Calculated properties

DFT (PBEsol) run on LiSrP (No. 194), neutral P vacancy, 24-atom supercell (remark: doubtful: the moment doesn't fit the electron count, so bands are partly filled on this k-mesh) finished: net spin moment of the cell = 0.777 μB, largest spin moment on one atom = 0.034 μB
SOGGA run on Ti3InN (Pm-3m), Bi substituting for In, 1 in 8 (remark: doubtful: the moment doesn't fit the electron count, so bands are partly filled on this k-mesh) finished: net spin moment of the cell = 2.17 μB, largest spin moment on one atom = 0.168 μB